Formula & Case & Functional & Result \\
\hline
tailed-C7 adsorbed on Ir(111) & tailed-C7: a ring of six bare carbon atoms with a seventh on it & rev-vdW-DF2 & minimum adsorbate–surface C–Ir distance 1.87 Å; length of the longest C-C bond within the adsorbed species 1.50 Å \\
CCHCHC adsorbed on Al/Ir-terminated IrAl(110) & - & rev-vdW-DF2 & minimum adsorbate–surface C–Ir distance 2.06 Å; minimum adsorbate–surface C–Al distance 2.12 Å; length of the longest C-C bond within the adsorbed species 1.44 Å; C–H bond distance in the adsorbate 1.10 Å \\